splitting of an acac ligand from adsorbed Rh(acac)3, giving adsorbed Rh(acac)2 and co-adsorbed acac, on the rhodium (211) surface precovered with 1.1 acac per square nanometre, 1.78 nm² cell, acac: acetylacetonate by optB88-vdW//rev-vdW-DF2 (remark: the same calculation in rev-vdW-DF2 missed its lab check on clean surfaces' barriers; any barrier to entering the layer is left out; DFT didn't follow the whole path) → apparent activation energy relative to the gas-phase reactant -1.58 eV
the reaction HCOOH* → HCOO* + H* on Mo(321) precovered with 2.7 CH2CHCH2 per nm², 1.11 nm² cell by r2SCAN+rVV10//rev-vdW-DF2 (remark: the same calculation in rev-vdW-DF2 missed its lab check on clean surfaces' barriers; any barrier to entering the layer is left out) → apparent activation energy relative to the gas-phase reactant -1.58 eV
HCHO* decomposition to CH2* + O* over Ir(111) in the presence of coadsorbed ethylcyclopentadienyl (EtCp) at 1.9 nm⁻², slab cell with a surface area of 1.61 nm² by optB88-vdW//rev-vdW-DF2 (remark: the same calculation in rev-vdW-DF2 missed its lab check on clean surfaces' barriers; any barrier to entering the layer is left out) → apparent activation energy relative to the gas-phase reactant -0.04 eV
the reaction Ru(cymene)(tmm)* → Ru(cymene)* + tmm* on Ru(0001) precovered with 5.0 H per nm², 1.59 nm² cell, cymene: p-cymene, tmm: trimethylenemethane by r2SCAN+rVV10//rev-vdW-DF2 (remark: the same calculation in rev-vdW-DF2 missed its lab check on clean surfaces' barriers; the search may have missed a lower arrangement of the layer; any barrier to entering the layer is left out; DFT didn't follow the whole path) → apparent activation energy relative to the gas-phase reactant -1.08 eV
the reaction SiH2I2* → SiHI2* + H* on Co/Si-terminated CoSi(100) precovered with 20.5 Co per nm², 1.17 nm² cell by RPBE//rev-vdW-DF2 (remark: the saddle is mainly another motion than the bond's breaking; further bonds break past the saddle) → apparent activation energy relative to the gas-phase reactant 0.08 eV
reaction Co(tmeda)Cl2* → Co(CH3N(CH3)CH2CHN(CH3)CH3)Cl2* + H* on Si-terminated CoSi2(111) precovered with 6.1 Co per nm², 1.49 nm² cell, tmeda: tetramethylethylenediamine by r2SCAN+rVV10//rev-vdW-DF2 (remark: the same calculation in rev-vdW-DF2 missed its lab check on clean surfaces' barriers; the barrier may be too high, as the path starts above the reactants' lowest state) → apparent activation energy relative to the gas-phase reactant -1.03 eV
reaction HCl* → Cl* + H* on Si-terminated TaSi2(10-12) precovered with 9.2 Cl per nm², slab cell with a surface area of 1.53 nm² by optB88-vdW//rev-vdW-DF2 (remark: the same calculation in rev-vdW-DF2 missed its lab check on clean surfaces' barriers; the layer has a lower arrangement that the search missed; the surface itself rearranges; the layer rearranges into a higher form than its reference, and a lower one may exist; may include a further rebuilding of the surface; the layer is metastable) → apparent activation energy relative to the gas-phase reactant 1.13 eV, change in transition-state energy from the clean surface, with both energies relative to the gas 1.29 eV
reaction Al(C2H5)2(Cp)* → Al(C2H5)2* + (Cp)* on Al/Cu-terminated η2-CuAl(001) (axes b < c < a) by optB88-vdW//rev-vdW-DF2 (remark: the same calculation in rev-vdW-DF2 missed its lab check) → apparent activation energy relative to the gas-phase reactant -1.40 eV